DFT results

Compound & Space group & System & Theory & Remark & Result \\
\hline
zinc-blende Si$_{0.5}$Ge$_{0.5}$ & - & Cd$_\text{Si}$, ordered alloy, charge state -1, S = 1/2, approximately Cs symmetry & r2SCAN on HSE06 geometries & sensitive to the k-mesh & total spin population on the Cd atoms 0.09 electrons; total spin population on the Ge atoms 0.62 electrons; total spin population on the Si atoms 0.29 electrons \\
wurtzite GaN & P63mc & Cd on Ga's site next to Mn on Ga's site, charge -1, spin 2, about Cs symmetry & hybrid DFT (HSE06) & - & total spin population on the Cd atoms 0.00 electrons; total spin population on the Ga atoms 0.10 electrons; total spin population on the Mn atoms 3.82 electrons; total spin population on the N atoms 0.08 electrons \\